Computed values

Formula & Space group & System & Method & Result & measured \\
\hline
Ta2W2MoN5 & P3m1 & - & DFT (PBEsol) & a-axis lattice constant 2.885 Å; c 14.27 Å & - \\
CaZrS3 & Pnma & - & DFT (PBEsol) & a-axis lattice constant 8.170 Å; unit-cell edge length b 3.695 Å; c 13.87 Å & - \\
PtNi3Si4 & Pmc21 & Sn substituting for Si (site 2 of 4), 6.25% Sn & DFT (PBE) & a-axis lattice constant 3.431 Å; unit-cell edge length b 11.56 Å; c 5.361 Å; average nearest-neighbor distance at the 8-coordinate dopant site 2.662 Å; relative change in mean atomic volume 2.308 % & - \\
In2 P1 Sb1 & No. 160 & C substituting for P, 25% C & DFT (PBE) & a-axis lattice constant 4.300 Å; c 22.02 Å; average nearest-neighbor distance at the 4-coordinate dopant site 2.288 Å; relative change in mean atomic volume -6.099 % & - \\
GeBi2Sb2Se7 & P3m1 & Pb substituting for Sb (site 2 of 2), 1 in 6 & rVV10 & a-axis lattice constant 4.163 Å; c 22.56 Å; average nearest-neighbor distance at the 6-coordinate dopant site 3.082 Å; relative change in mean atomic volume 0.026 % & - \\
C2 Mo1 Si1 & No. 160 & - & DFT (PBE) & a-axis lattice constant 3.112 Å; c 16.75 Å & - \\
Bi2 S3 Sb2 Te3 & No. 8 & - & PBE+D3(BJ) & a-axis lattice constant 15.09 Å; unit-cell edge length b 4.068 Å; c 9.120 Å; ρ$_{calc}$ 6.785 g/cm3; mean nearest-neighbor separation 2.725 Å; β (conventional cell) 94.06 deg & - \\
Ge1 O4 Sn1 & No. 31 & - & DFT (PBE) & a-axis lattice constant 3.082 Å; unit-cell edge length b 9.329 Å; c 4.632 Å & - \\
Hg1 Mg3 S2 Se2 & No. 38 & - & DFT (PBEsol) & a-axis lattice constant 4.155 Å; unit-cell edge length b 8.258 Å; c 11.63 Å; ρ$_{calc}$ 4.124 g/cm3; mean nearest-neighbor separation 2.496 Å; mean interatomic distance between magnesium and its 4 nearest neighbouring atoms 2.511 Å & - \\
zirconium ditelluride & No. 164 & under +1.5% of biaxial strain in the (0001) plane & PBE+D3(BJ) & a-axis lattice constant 3.934 Å; c 6.467 Å & unstrained ZrTe2 (hexagonal, P-3m1): a = 3.952, c = 6.66 Å \\
Mn2SiGe & P21 & - & DFT (PBE) & a-axis lattice constant 4.610 Å; unit-cell edge length b 4.608 Å; c 4.614 Å; ρ$_{calc}$ 7.138 g/cm3; mean nearest-neighbor separation 2.328 Å; β (conventional cell) 90.77 deg & - \\
monoclinic gallium oxide & - & - & DFT (PBE) & a-axis lattice constant 12.45 Å; unit-cell edge length b 3.085 Å; c 5.878 Å; ρ$_{calc}$ 5.676 g/cm3; mean nearest-neighbor separation 1.889 Å; β (conventional cell) 103.7 deg & a = 4.982, c = 13.433 Å (298 K, on the paper's own axes), density 5.95 g/cm³ (β) \\